Q: What does GGA-PBE give for the (001) facet of 3C-metallic silver (6.2 Å film)?
A: The density of states within about 0.2 eV of the Fermi level is 0.366 states/eV per atom.

Q: What does r²SCAN give for a neutral Si vacancy in α-cristobalite silicon(IV) oxide (24-atom cell, Si-rich) (remark: doubtful: it includes the strain energy of another functional's geometry)?
A: The formation energy is 16.91 eV.

Q: What does PET-OMat-S+D3(BJ) (machine-learned potential) give for Ti2N2ClBr (R3m, No. 160)?
A: The volume is 15.3 Å³/atom.

Task: estimate the GGA-PBEsol result for an Y dopant on a Ca site (site 1 of 3) in CaZnO2 (P3m1, No. 156) (1 in 12) (remark: doubtful).
Answer: substitution energy -1.01 eV

Q: What does PET-OMAD-S (machine-learned potential) give for a neutral Zr vacancy (site 3 of 4) in HfZr7N8 (C2/m, No. 12) (32-atom cell, from the pure elements)?
A: The formation energy is 3.34 eV.

Task: estimate the HSEsol result for the (11-20) facet of Ga2BSbAs2 (P3m1, No. 156) (3.9 Å film).
Answer: ionization energy 5.62 eV

Task: estimate the PET-OMat-S (machine-learned potential) result for the (100) facet of Al3P2As (I-4m2, No. 119) (5.9 Å film).
Answer: surface energy 0.86 J/m2

Q: What does GGA-PBE give for Mg2Sn2As3 (R3m, No. 160)?
A: The density of states within about 0.2 eV of the Fermi level is 0.315 states/eV per atom.

Q: What does PBE+D3(BJ) give for MoReS4 (Cm, No. 8)?
A: The volume is 17.0 Å³/atom.

Task: estimate the MEAM (force field) result for the (100) facet of Fe2CoNi (Imm2, No. 44) (7.4 Å film).
Answer: surface energy 2.20 J/m2

Task: estimate the GGA-PBEsol result for a neutral Ge vacancy (site 1 of 3) in Ge3Si3N8 (Pm, No. 6) (28-atom cell).
Answer: calculated widest gap near the Fermi level 2.436 eV and calculated gap between filled and empty levels 0.000 eV

Task: estimate the GGA-PBE result for the (010) facet of wolframite-type zinc tungsten oxide (5.8 Å film).
Answer: mean distance to the nearest neighbour 1.864 Å, distance between the film's outermost nuclei 4.412 Å and shortest distance between two atoms 1.797 Å

Q: What does PBEsol+D3(BJ) give for a (100)-oriented slab of indium monobismuthide (InBi) (about 10 Å thick, with Sb for the outermost Bi)?
A: The calculated band gap is 0.00 eV.

Task: estimate the GGA-PBE result for a neutral Si vacancy in epsilon-iron monosilicide (32-atom cell).
Answer: net spin moment of the cell 3.988 μB and largest spin moment on one atom 1.103 μB

Task: estimate the GGA-PBEsol result for a Nb dopant on a Hf site (site 2 of 2) in Hf2Zr3TaN6 (P3m1, No. 156) (25% Nb).
Answer: density of states within about 0.4 eV of the Fermi level 0.326 states/eV per atom

Q: What does PET-OMat-S (machine-learned potential) give for the (001) facet of gallium(III) antimonide (GaSb) (Pa-3, No. 205) (11.3 Å film)?
A: The surface energy is 0.34 J/m2.